First-principles data

## SrCN2 (space group I4/mcm)
r2SCANh, of the electrons alone, at long wavelengths results
birefringence δ: 0.219
refraction index: 1.871

## ordered BiSb0.5As0.5 (space group R3m)
r2SCAN+rVV10 results
bulk modulus B0: 41 GPa

## ThV4O12 (space group Pbcn)
DFT (r2SCAN) results
position of the strongest IR band: 814 cm-1
IR intensity of the strongest mode: 7649 km/mol per formula unit
volume-normalized sum of all IR mode intensities: 77.63 km/mol per Å³
relative contribution of the strongest band to the total infrared intensity: 33 %
frequency of the highest optical mode at q = 0 neglecting LO–TO splitting: 1043 cm-1

## ordered Zr0.25Ti0.75O2 (space group C222)
hybrid DFT (HSE06) results
atomic volume: 12.0 A^3/atom